First-principles data

Crystal; Space group; Functional; Formation energy [eV/atom]
trigonal Ta4C3SCl; P3m1; r²SCAN; -0.86
orthorhombic ordered Mg0.5Cd0.5Sb; P212121; r²SCAN+rVV10; -0.22
monoclinic AcTaO4; P21/c; r²SCAN; -3.44
tetragonal Li2YScC2; P-4m2; r²SCAN; -0.28
Sm2NiTiO6; P21/c; r²SCAN+U; -3.22
orthorhombic BaBi3O4SeI; Pmn21; r²SCAN; -1.51
post-spinel magnesium manganese(III) oxide; Pbcm; r²SCAN+U; -2.29
ScRu4B4; I41/acd; r²SCAN; -0.50